With transition-state theory on ωB97M-V//r2SCAN+rVV10 with a CCSD(T) cluster correction, we obtain for the etch step (*O)Si(CH3)3 + HF(g) + H2O(g) → (*O)SiF(CH3)2 + CH4(g) + H2O(g) (HF replacing CH3, with H2O as the proton's relay) on methyl-capped low-cristobalite SiO2(101) with 2.4 trimethylsiloxyl groups and 2.4 OH per nm² (periodic surface cell, 1.63 nm² in area) (remark: r2SCAN+rVV10 missed its lab check on barriers; a higher saddle may lie on the way) a log10 of the rate constant of crossing the barrier in s⁻¹ (from the adsorbed state, 25 °C) of -32.1, a log10 of the rate constant of crossing the barrier in s⁻¹ (from the adsorbed state, 250 °C) of -13.1 and a log10 of the rate constant of crossing the barrier in s⁻¹ (from the adsorbed state, 600 °C) of -3.1.